[r²SCAN] amorphous In-Ga-Zn oxide (In:Ga:Zn = 2:1:2), O atom (bonded to 1 In and 2 Zn; 3.09 Å from the defect) at interstitial H (charge -1; as a hydroxyl; nearest metals Zn at 2.5 Å, In at 2.7 Å, In at 2.8 Å, In at 3.0 Å and Zn at 3.1 Å) (remark: such values missed their lab check; a learned potential made the glass; metals trap two of the electrons, and in HSE06 such forms are almost never as stable as charge +1; includes a lasting rearrangement of the glass): electric quadrupole coupling constant C_Q of the O-17 nucleus = 5.46 MHz, quadrupolar asymmetry parameter η_Q = 0.30
[HSE06 on r²SCAN geometries] amorphous In-Ga-O with In:Ga = 1:2, O atom (bonded to 2 In and 2 Ga; 3.32 Å from the defect) at interstitial H (charge +1; as a hydroxyl; nearest metals Ga at 2.3 Å, In at 2.7 Å, Ga at 3.1 Å, In at 3.3 Å and Ga at 3.3 Å) (remark: such values missed their lab check; a learned potential made the glass): electric quadrupole coupling constant C_Q of the O-17 nucleus = 1.62 MHz
[HSE06 on r²SCAN geometries] amorphous Ga-Zn-O with Ga:Zn = 2:1, O atom (bonded to 2 Ga and 1 Zn; 3.23 Å from the defect) at interstitial H (charge +1; as a hydroxyl; nearest metals Ga at 2.3 Å, Ga at 2.6 Å, Ga at 2.7 Å, Ga at 3.1 Å and Ga at 3.3 Å) (remark: such values missed their lab check; a learned potential made the glass; includes a lasting rearrangement of the glass): electric quadrupole coupling constant C_Q of the O-17 nucleus = 6.52 MHz
[HSE06 on r²SCAN geometries] amorphous In-Ga-O with In:Ga = 2:1, O atom (bonded to 3 In; 2.48 Å from the defect) at interstitial H (charge -1; as H on metal; nearest metals In at 1.8 Å, In at 1.9 Å, In at 2.9 Å, In at 3.0 Å and Ga at 3.7 Å) (remark: such values missed their lab check; a learned potential made the glass; usually not the lowest form at this charge): electric quadrupole coupling constant C_Q of the O-17 nucleus = 5.02 MHz
[r²SCAN] a-In–Ga–Zn–O with cation ratio In:Ga:Zn = 5:1:6, O atom (bonded to 2 In and 1 Ga; 1.80 Å from the defect) at interstitial H (charge +1; as a hydroxyl; nearest metals Ga at 2.4 Å, In at 2.6 Å, Zn at 2.9 Å, In at 3.1 Å and In at 3.2 Å) (remark: such values missed their lab check; a learned potential made the glass): electric quadrupole coupling constant C_Q of the O-17 nucleus = 4.03 MHz, quadrupolar asymmetry parameter η_Q = 0.84
[LAK on r²SCAN geometries] amorphous In-Ga-Zn oxide (In:Ga:Zn = 1:1:4), O atom (bonded to 4 Zn; 2.74 Å from the defect) at an O vacancy with one H 2.9 Å away (charge -1; as H on metal; the missing O was bonded to 4 Zn; the metals nearest to the vacant site are Zn at 1.1 Å, Zn at 1.6 Å, Zn at 2.2 Å, Zn at 3.2 Å and Zn at 3.3 Å) (remark: such values missed their lab check; a learned potential made the glass; metals trap two of the electrons, and in HSE06 such forms are almost never as stable as charge +1; includes a lasting rearrangement of the glass): electric quadrupole coupling constant C_Q of the O-17 nucleus = 3.09 MHz
[LAK on r²SCAN geometries] amorphous In-Ga-Zn oxide (In:Ga:Zn = 2:1:3), O atom (bonded to 3 In and 1 Zn at 1.94 to 2.29 Å), defect-free, quenched sample 6 (remark: such values missed their lab check; a learned potential made the glass): electric quadrupole coupling constant C_Q of the O-17 nucleus = 3.23 MHz
[HSE06 on r²SCAN geometries] amorphous In-Zn-O with In:Zn = 5:1, O atom (bonded to 3 In and 1 Zn; 2.81 Å from the defect) (the higher in coupling of 2 such) at an O vacancy with one H 4.1 Å away (charge +1; as H on metal; the missing O was bonded to 4 In; the metals nearest to the vacant site are In at 2.2 Å, In at 2.3 Å, In at 2.5 Å, In at 2.7 Å and Zn at 2.9 Å) (remark: such values missed their lab check; a learned potential made the glass; the sign means little, as η is near 1): electric quadrupole coupling constant C_Q of the O-17 nucleus = -1.48 MHz